Simulation summary

| compound | case | theory | remark | lattice constant a [Å] |
|---|---|---|---|---|
| zb-Ga0.75Sc0.25N:Lu with Lu on 16.7% of cation sites | stress-free, one quasi-random Ga28Sc12Lu8N48 cell | r²SCAN | not checked against measurements | 4.694 |